Simulation summary

Compound & Space group & System & Method & Result \\
\hline
Sc$_5$AlN$_6$ (scandium aluminum nitride) & P2/m & - & PBEsol & bulk modulus 217 GPa \\
RbCsPdC$_2$ (rubidium cesium palladium carbide) & P3m1 & - & LDA & volume 25.7 Å³ per atom \\
Ca$_2$ISb & R$\bar{3}$m & - & r2SCAN & volume 35.1 Å³ per atom \\
CFe$_2$Si$_2$Y$_2$ & C2/m & - & r2SCAN & shortest distance from Y to its first shell of neighbours 2.564 Å; longest distance from Y to its first shell of neighbours 2.564 Å \\
intermetallic TaHfMo$_4$ & P$\bar{3}$m1 & on the lattice of TaNbMo4 & HSE06 & density of states within about 0.2 eV of the Fermi level 0.656 states/eV per atom \\
AsH$_2$SbSr$_2$ & Pm & - & PBEsol & volume 23.2 Å³ per atom \\
intermetallic BaPt$_2$Zn$_4$ & I4/mmm & - & mBEEF & calculated band gap 0.00 eV \\
NbCu2Al & P4mm & - & PBEsol & bulk modulus 160 GPa \\
Al$_2$SSe$_3$Tl$_2$ & P3m1 & - & PET-OMAD-S (machine-learned potential) & volume 22.3 Å³ per atom \\
Bi$_2$S$_2$Te & I4/mmm & - & r2SCAN & calculated band gap 0.00 eV \\
HfPt$_2$Se$_6$ (hafnium platinum selenide) & R$\bar{3}$ & - & r2SCAN+D3(BJ) & volume 23.2 Å³ per atom \\
Hf$_2$Ti$_2$C$_3$ (hafnium titanium carbide) & I4/mmm & - & r2SCAN & density 8.920 g/cm³; mean distance to the nearest neighbour 2.178 Å; lattice constant a 4.541 Å; lattice constant c 8.826 Å; mean distance from the Ti site to its 4 nearest neighbours 2.238 Å \\